First-principles data

crystal  space group  method  result
CoCuCs₃O₄  Immm, orthorhombic  DFT-r2SCAN  formation enthalpy -1.3 eV per atom
palladium(II) chloride  R3̄, rhombohedral  DFT-PBE  net spin moment 0.0 μB per atom